Computed values

When the reaction Ga-O + NH3 → Ga-NH2 + H-O of one molecule with one Ga-O bond in amorphous InGaZnO4 (at one 1.84 Å bond picked as typical, with the attacked Ga bonded to 4 O, and the leaving O to 2 Ga and 1 Zn at angles of 111° and 113° to the bond, with the molecule beside it, before it reacts) is calculated with r2SCAN+rVV10 (remark: a learned potential made the glass; other bonds change too), the net Bader charge of the gallium atom under attack is 1.88 e, the leaving O Bader charge is -1.28 e, the net Bader charge on the reacting molecule's N is -1.38 e and the net Bader charge on the transferring H is 0.52 e.